First-principles data

Al₆TeS₂Se₃, two-dimensional crystal by PBEsol -> E_form -0.66 eV atom⁻¹
HfTiSi₄ [Amm2] by PBE -> E_form -0.55 eV atom⁻¹
TiNi₂AuZn₂ [P4mm] by revPBE -> E_form -0.31 eV atom⁻¹
TiPtSTe₃ [Pm], two-dimensional crystal, 1-layer by PET-MAD-S 1.6 (machine-learned potential) (remark: doubtful: it includes the strain energy of another functional's geometry) -> E_form -0.71 eV atom⁻¹
Co₂CrFe₃O₈ [R3̄m] by PBE (remark: not the ground state) -> E_form -1.24 eV atom⁻¹
ZrSnS₂Se₂ [P2/m] by r²SCAN+rVV10 (remark: doubtful: it includes the strain energy of another functional's geometry) -> E_form -1.06 eV atom⁻¹
SnC₃Si₁₂ [I4̄m2] by PBE (remark: doubtful: it includes the strain energy of another functional's geometry) -> E_form 0.36 eV atom⁻¹
B1 LaSe by r2SCAN (remark: doubtful: it includes the strain energy of another functional's geometry) -> E_form -2.26 eV atom⁻¹ [measured: formation enthalpy = -398.5 kJ/mol (298.15 K, derived from measured atomisation enthalpy, Knudsen effusion mass spectrometry)]
MgZnGe₂Te₆ [Pm] by revTPSS (remark: doubtful: it includes the strain energy of another functional's geometry) -> E_form -0.19 eV atom⁻¹
monoclinic MoTe₂, two-dimensional crystal, 1-layer by PET-OMat-S (machine-learned potential) (remark: doubtful: it includes the strain energy of another functional's geometry) -> E_form -0.26 eV atom⁻¹
HfSnSe2Te2 [Pm] by LDA -> E_form -0.62 eV atom⁻¹
CdInAlO4 [R3m] by PBE+D3 (remark: doubtful: it includes the strain energy of another functional's geometry) -> E_form -1.92 eV atom⁻¹